First-principles data

reaction C6H6* → cyclo[CCHCHCHCHCH]* + H* on Mo/N-terminated β-Mo2N(001) by RPBE//rev-vdW-DF2 => forward activation barrier from the adsorbed reactant 1.17 eV, transition-state energy relative to the gas-phase reactant 0.27 eV
Ti2N [P4_2/mnm], Li diffusing by the vacancy mechanism, substituting for Ti, as a complex with a vacant Ti site by r²SCAN (remark: this method missed its lab check) => diffusion activation energy at constant vacancy concentration 2.08 eV
monoclinic P21/c ZrO2 with 6.25% cation-site Tb doping and 1.56% of O sites vacant for charge compensation, cell and ions relaxed to zero stress, single Zr30Tb2O63 SQS cell by HSE06 (remark: not checked against measurements; 4f levels left out) => theoretical energy gap (counting any defect levels) 5.26 eV
a-InGaZnO (In:Ga:Zn = 3:1:2), Zn atom (bonded to 4 O; 2.05 Å from the defect) at an O vacancy (charge 0; the missing O was bonded to 2 In, 1 Ga and 1 Zn; nearest metals Ga at 1.5 Å, In at 1.9 Å, Zn at 2.0 Å, In at 2.6 Å and Ga at 3.0 Å) by r²SCAN (remark: such values missed their lab check; a learned potential made the glass) => ⁶⁷Zn quadrupolar coupling constant C_Q 28.1 MHz, asymmetry η_Q of the quadrupole coupling tensor 0.59
two-atom system of uncharged Cd and Pt in free space, lowest state identified, negative values mean the platinum end is negative by scalar-relativistic r2SCAN => dipole moment at a separation of 0.9 Å 1.48 D, dipole moment at a separation of 1 Å 2.93 D, dipole moment at a separation of 1.1 Å 2.18 D, dipole moment at a separation of 1.2 Å 2.20 D, dipole moment at a separation of 1.3 Å 1.54 D, dipole moment at a separation of 1.4 Å 0.96 D
theta-Al2O3, H in an interstitial position, spin-1/2 center with charge 0, near-Cs symmetry by HSE06 (remark: this charge is never the stable one) => net unpaired spin on all aluminum atoms combined 0.07 electrons, net unpaired spin on all hydrogen atoms combined 0.54 electrons, net unpaired spin on all oxygen atoms combined 0.39 electrons
formation of the PH3⁺/GaCl2⁻ ion pair in electron collisions with free GaCl2(PH3) molecules by B2GP-PLYP-D3(BJ)//ωB97X-D3(BJ) (remark: not checked against measurements) => 0 K thermochemical limit for the reaction 7.15 eV
polar o-phase (Pca21) Hf0.5Zr0.5O2 (111) layer between two grounded Cr (111) contacts, 6 cation planes thick, ordered alloy, bcc Cr strained to fit the film, abrupt single-domain model, polarization counted from cubic fluorite, at the interface that the polarization points away from by r2SCAN+rVV10 (remark: not checked against measurements; the electrode is strained by up to 6.0%) => d_int (last cation plane of the film to first plane of the electrode) 2.38 Å, electrode rumpling (first atomic layer) 0.20 Å, Bader charge per unit area of the electrode half nearer the interface 2.85 e/nm², average Bader charge per O atom in the film's outermost O layer -1.33 e, maximum O–cation rumpling at the film's termination (positive for O outward) 1.26 Å
NH2/NH-terminated β-Si3N4(0001) (6.0 NH2 nm⁻², 6.0 NH nm⁻²), band of the symmetric N-H stretch of NH2 bonded to Hf and Si (one mode per cell) at the reacting site after the step N-H* + Hf(NEtMe)4 → N-Hf(NEtMe)3* + HNEtMe, cell covering 1.5 square nanometres by PBEsol (remark: not checked against measurements; the product may have lower forms; rough, from few k-points) => IR band intensity per simulation cell (sum over both field directions parallel to the surface) 21 km/mol
o-ZrO2 (Pca2₁, polar) with 1.56% of O sites vacant and uncompensated, 0% biaxially strained single-domain (001) film, Zr32O63 cell, axes 1 and 3 along the long axis and the fluorite-referenced polarization, respectively by r²SCAN (remark: not checked against measurements) => e33 -1.65 C/m², e31 -1.82 C/m², e32 -1.87 C/m², e15 -0.28 C/m², e24 0.73 C/m²
a-InGaZnO (In:Ga:Zn = 5:1:3), O atom (neighbours Zn at 1.89 Å (which has 3 O), In at 2.18 Å (5 O), In at 2.27 Å (5 O), In at 2.27 Å (5 O); 2.61 Å from the defect) at an O vacancy (charge +2; the missing O was bonded to 2 In and 2 Zn; nearest metals Zn at 2.3 Å, In at 2.6 Å, Zn at 2.8 Å, In at 2.8 Å and Ga at 3.1 Å) by LAK ΔSCF on r2SCAN geometries (remark: not checked against measurements; a learned potential made the glass; includes a lasting rearrangement of the glass; without the cell's charged background, about 0.2 eV higher per unit of positive charge) => E_B(O 1s) − ⟨E_B(O 1s, defect-free film)⟩ 1.07 eV
bare a-InGaZnO4, surface Zn atom (bonded to 3 O, and to As of the adsorbate; 1.6 Å below the adsorbate-free surface's top heavy atom) beside intact adsorbed AsH3, 0.86 nm⁻² coverage by PBEsol ΔSCF on r2SCAN+rVV10 geometries (remark: its lab check passed, but had no case like this; one small patch, and a learned potential made the glass; its calibration, in a metal, may not carry over) => Zn 2p3/2 core-level binding energy (CLBE, from the surface's pre-adsorption vacuum level, aligned to one measured peak) 1027.56 eV
bare Mo(110), tricarbonyl(cycloheptatriene)molybdenum adsorbed on a full inhibitor layer of trimethoxy(propyl)silane (bound by Si(nPr)(OMe)3 → SiC5H13O2* + CH2O* + ½ H2; 2.0 per nm²), 1.54 nm² cell, gas at 10 Pa by transition-state theory on r2SCAN+rVV10 (remark: not checked against measurements; it binds more strongly between the inhibitors; with estimated vibrations) => log₁₀ of the equilibrium fractional surface coverage of the undissociated molecule at 250 °C, reactions excluded -7.4
α-quartz SiO2 [P3221], Mg on Si's site next to interstitial F, charge -2, spin 1/2, about C1 symmetry, nucleus: Mg with 4 O at 1.89 to 2.19 Å and 1 F at 2.09 Å, part of the defect, 2.19 Å from the atom with the most spin by HSE06 (remark: the isotropic part lacks core polarization) => ²⁵Mg isotropic hyperfine coupling constant 1.28 MHz, dipolar hyperfine constant b(²⁵Mg) with A∥ = a + 2b -0.52 MHz
an extra Ir atom in amorphous Al2O3, charge +1, mean over cells by r2SCAN+rVV10 on r2SCAN geometries (remark: not checked against measurements; a learned potential made the glass; a lower path may be missing; a saddle is unconfirmed) => migration barrier over 10 Å from the lowest-energy site 3.36 eV
diamond cubic Si [Fd-3m], Cr in an interstitial position, 1 × 10^20 defects per cm^3, each with charge +1 and 5 unpaired electrons, no phonon scattering by free carriers by PBEsol (partly with r2SCAN force constants) + T-matrix and Boltzmann transport (remark: the same calculation in r2SCAN missed its lab check on dopants that give free carriers; leaves out scattering by the defect's spin or reorientation) => mean phonon-defect scattering rate τ⁻¹ at a frequency of 1 THz 0.14 ns⁻¹, mean phonon-defect scattering rate τ⁻¹ at a frequency of 1.5 THz 0.96 ns⁻¹, mean phonon-defect scattering rate τ⁻¹ at a frequency of 2 THz 4.8 ns⁻¹, mean phonon-defect scattering rate τ⁻¹ at a frequency of 3 THz 100 ns⁻¹, mean phonon-defect scattering rate τ⁻¹ at a frequency of 4 THz 83 ns⁻¹, mean phonon-defect scattering rate τ⁻¹ at a frequency of 6 THz 150 ns⁻¹
clean Si(001)-2×1, reaction Si2H6(g) → Si2H5* + H* (dissociative adsorption; Si2H5 goes to the Sb atom and H to the Si atom) at the two atoms of one dimer (bare Si and bare Sb), 2.36 nm² cell by HSE06-D3(BJ)//r2SCAN+rVV10 (remark: r2SCAN+rVV10 missed its lab check on barriers; the saddle covers only part of the step) => activation barrier from the adsorbed state 0.40 eV, E_TS − E(separated reactants) -0.43 eV
single Zr atom on free-standing pristine h-BN monolayer by RPBE on r2SCAN+rVV10 geometries (remark: the same calculation in r2SCAN+rVV10 missed its lab check) => E_bind at the most favourable binding site, free-atom reference, positive when bound 0.46 eV, energy of the transition state for crossing the sheet, with the free atom as zero 4.23 eV
S solute at the fcc Rh Σ7 (321)[-111] STGB, 1.23 at/nm² of solute by PBEsol (remark: the same calculation in r2SCAN missed its lab check) => impurity segregation energy at its preferred segregation site, relative to its preferred site in bulk rhodium (negative if bound) -1.66 eV
bare TiN(100) slab, reaction MoO2Cl2 → MoO2Cl* + Cl* at a full inhibitor layer of pivalic acid (bound by tBuCOOH → C5H9O2* + ½ H2; 3.9 per nm²), in-plane cell area 1.78 nm², pressure of the gas 10 Pa by transition-state theory on r2SCAN+rVV10 (remark: not checked against measurements; a product has no bond to the surface, and might desorb; its electronic state is in doubt; the adsorbed precursor is ionized, so this holds only at about one per cell; the product can fall back, so it assumes a further step that takes 1 s; the reference layer relaxed to a lower form; with estimated vibrations) => log₁₀ of the net reaction rate per surface site (s⁻¹) at 250 °C, side reactions ignored -20.6, log₁₀ of the net reaction rate per surface site (s⁻¹) at 400 °C, side reactions ignored -19.2, log₁₀ of the net reaction rate per surface site (s⁻¹) at 550 °C, side reactions ignored -18.3
amorphous In-Ga-Zn oxide (In:Ga:Zn = 5:1:6), O atom (bonded to 2 In and 2 Zn; 2.86 Å from the defect) at an O vacancy holding one H (charge -1; as H on metal; the missing O was bonded to 1 In, 1 Ga and 1 Zn; nearest metals In at 1.7 Å, In at 2.0 Å, In at 2.3 Å, Zn at 2.3 Å and Zn at 3.7 Å) by r²SCAN (remark: such values missed their lab check; a learned potential made the glass; the structure isn't a minimum in HSE06; metals trap two of the electrons, and in HSE06 such forms are almost never as stable as charge +1) => oxygen-17 quadrupolar coupling C_Q 4.55 MHz, asymmetry η_Q of the quadrupole coupling tensor 0.37
substitutional Ti on the W site with an adjacent H adatom in freestanding single-layer 2H-WS2 by dielectric-dependent range-separated hybrid r2SCAN => preferred charge state when the Fermi level lies at the middle of the band gap -1 e, stable charge state, max. 1 e, stable charge state, min. -1 e
O interstitial in 2:3:1 (In:Ga:Zn) amorphous In-Ga-Zn oxide, where the defect of charge 0 is a peroxide species, each O coordinated to Ga and In, the first at 1.94 and 2.12 Å, the second at 2.00 and 2.61 Å, respectively by HSE06 (remark: a learned potential made the glass; not checked against measurements, and a related check on crystals missed; one site in one model; includes a lasting rearrangement of the glass) => (2-/0) charge transition level above the VBM 1.11 eV
bare Cu(111), dichlorobis(cyclopentadienyl)hafnium adsorbed on a full inhibitor layer of acetic acid (bound by AcOH → C2H3O2* + ½ H2; 6.7 per nm²), 1.48 nm² cell, gas at 10 Pa by transition-state theory on r2SCAN+rVV10 (remark: not checked against measurements; with estimated vibrations) => log₁₀ of the equilibrium fractional surface coverage of the undissociated molecule at 250 °C, reactions excluded -10.6
the gas-phase dissociative electron attachment e⁻ + MoF3Cl → MoF3 + Cl⁻ by B2GP-PLYP-D3(BJ)//ωB97X-D3(BJ) (remark: not checked against measurements) => 0 K thermochemical limit for the reaction -0.21 eV
pristine W(100), one impact of a neutral 15 eV He atom, incident along the normal, on a line that passes 0.35 Å from W 1.5 Å below the top and 1.87 Å from W 3.1 Å below the top, slab at 0 K, depths below the host's highest atom, negative above it by r2SCAN molecular dynamics (remark: one trajectory, not a mean) => distance from the projectile to the nearest atom at 0.5 fs 3.50 Å, distance from the projectile to the nearest atom at 2.9 fs 3.01 Å, distance from the projectile to the nearest atom at 5.4 fs 2.59 Å, distance from the projectile to the nearest atom at 7.9 fs 2.28 Å, distance from the projectile to the nearest atom at 10.6 fs 1.72 Å, distance from the projectile to the nearest atom at 14.2 fs 1.15 Å
reaction Ni(CH2CHCH2)2(g) + 2 SiH3CH3(g) → NiSi2(s) + 2 CH3CHCH2(g) + H2(g) + 2 CH4(g) by rev-vdW-DF2 (remark: this method missed its lab check, putting depositions too far uphill) => reaction energy (electronic) -3.57 eV, reaction free energy at 200 °C with each gas at 1 bar -4.49 eV, reaction free energy at 300 °C with each gas at 1 bar -4.72 eV, reaction free energy at 400 °C with each gas at 1 bar -4.95 eV
rutile-phase TiO2 containing 1 Mg and 2 Ta in place of Ti atoms per 8 formula units, lowest-energy config. found, zero-stress cell, s.g. Imm2, ideal-rutile axes a ≤ b, monodomain, const. strain, 0 K by LDA (remark: the same calculation in r2SCAN+rVV10 missed its lab check; functionals disagree on how polar it is; the cell is polar, so this may be a frozen ferroelectric's response; undoped rutile TiO2 comes out much too soft) => large-signal permittivity along c over ±1 MV/cm 130, induced dipole moment per unit volume along c in a 1 MV/cm field 11.38 μC/cm2, energy-storage density W at E = 1 MV/cm (E ∥ c) 5.40 J/cm³
two-atom system of uncharged Y and Xe in free space, lowest state found, repulsive part of V(R), classical collision of moving Xe with stationary Y, lab-frame projectile energy by scalar-relativistic r2SCAN (remark: not checked against measurements) => S_n at 248 eV 725 eV Å², S_n at 743 eV 1300 eV Å², S_n at 2477 eV 2290 eV Å², S_n at 7430 eV 3650 eV Å²
SiH2(NMe2)2 adsorbed on bare Ir(111), coverage 0.98 per nm², reacted: split into SiC4H12N2 (on Ir) and 2 × H (on Ir), 2 Si-H bonds opened by r2SCAN+rVV10 (remark: this method missed its lab check; other products may be lower) => adsorption energy of the reacted state relative to the gas-phase molecule (negative if exothermic) -4.29 eV
interstitial K in amorphous WO3, Fermi level at the middle of the band gap by HSE06 on r2SCAN geometries (remark: not checked against measurements; a learned potential made the glass) => equilibrium charge state 1 e
CaSi2 [R-3m], Si interstitial by RPBE + defect scattering theory (remark: not checked against measurements; another form may be the real one) => Tr(Δρ_0)/(3c) (c → 0) 19.1 μΩ cm per at.%